According to PBE, Ta5WC4 (tantalum tungsten carbide) in #160 has a density of 14.88 g/cm³, an energy above competing phases of 43 meV/atom, a cohesive energy of 8.58 eV/atom and a states at Fermi level of 0.28 per eV per atom.
At the r²SCAN+rVV10 level, GdWO4Cl in #12 shows a density of 5.91 g/cm³, an energy above competing phases of 0 meV/atom and a cohesive energy of 6.46 eV/atom.
According to PBE, Li13Si3 (lithium silicide) in #10 has a density of 1.18 g/cm³, an energy above competing phases of 17 meV/atom, a cohesive energy of 2.36 eV/atom and a states at Fermi level of 0.21 per eV per atom.
At the r2SCAN level, the Li-La-Bi compound LiLaBi2 in #129 shows a density of 8.13 g/cm³, an energy above competing phases of -17 meV/atom, a cohesive energy of 3.42 eV/atom and a states at Fermi level of 0.28 per eV per atom.